| Crystal | Symmetry | System | Method | Remark | Result |
|---|---|---|---|---|---|
| K3HoSi2O7 | P63/mcm | - | DFT-r2SCAN | - | vibrational Helmholtz free energy at 50 K 70 meV per atom; vibrational Helmholtz free energy at 100 K 68 meV per atom; vibrational Helmholtz free energy at 200 K 56 meV per atom; vibrational Helmholtz free energy at 298 K 37 meV per atom; vibrational Helmholtz free energy at 600 K -58 meV per atom; vibrational Helmholtz free energy at 1000 K -238 meV per atom |
| Ga2Te5 | Cc | holes | r2SCAN + spin-orbit coupling | The undoped crystal's own electrons and holes change the coefficient by 10 μV/K or more up to 10¹⁹ per cm³ at 900 K, and the second set's often at heavier doping and lower temperature too. Those values hang on the gap, and on giving electrons and holes the same relaxation time. r2SCAN usually makes a gap too narrow. HSE06 gives these bands a gap of 1.11 eV | thermopower at 600 K for a doping level of 1e+18 cm⁻³ 672 μV/K; thermopower at 600 K for a doping level of 1e+19 cm⁻³ 478 μV/K; thermopower at 600 K for a doping level of 1e+20 cm⁻³ 284 μV/K; thermopower at 600 K for a doping level of 1e+21 cm⁻³ 99 μV/K |
| CaBi₂Se₄ | R3̄m | temperature: 600 K | r2SCAN+rVV10 | - | phonon frequency below which 50% of the heat is carried for a grain size of 100 nm 42 1/cm; phonon frequency below which 90% of the heat is carried for a grain size of 100 nm 114 1/cm |
| CdSb₂ | Pna2₁ | - | r2SCAN and r2SCAN+rVV10 | signs depend on the cell's orientation | electronic contribution to the electro-optic coefficient r42 1.81 pm/V; electronic contribution to the electro-optic coefficient r13 -1.80 pm/V; electronic contribution to the electro-optic coefficient r51 -1.66 pm/V; electronic contribution to the electro-optic coefficient r33 1.80 pm/V; electronic contribution to the electro-optic coefficient r23 1.86 pm/V |
| BiScTe₃ | R3m | temperature: 300 K | r2SCAN+rVV10 | - | median vg (heat carriers, lowest-κ direction) 1.1 km s⁻¹; κ-weighted median phonon lifetime for transport along the least conductive direction 87 ps |
| CuS₂O₇ | P1̄ | - | DFT-r2SCAN | - | u_rms(Cu) along a at 298 K 0.115 Å; root-mean-square displacement of copper atoms along b at 298 K 0.110 Å; root-mean-square displacement of copper along the c axis at 298 K 0.108 Å; u_rms(S) along a at 298 K 0.108 Å; root-mean-square displacement of sulfur atoms along b at 298 K 0.108 Å; root-mean-square displacement of sulfur along the c axis at 298 K 0.108 Å |
| FeGeSbO₆ | P4₂nm | - | r2SCAN+U and HSE06 | - | largest squared electromechanical coupling factor for thickness-shear vibration 0.0 %; highest transverse thin-film piezoelectric coefficient e31,f 0.10 C/m2; highest piezoelectric harvester figure of merit 0.08 GPa |
| BaNdCuO2(BO3) | P4bm | - | DFT-r2SCAN | without LO-TO splitting | highest Γ-point phonon frequency 1250 1/cm |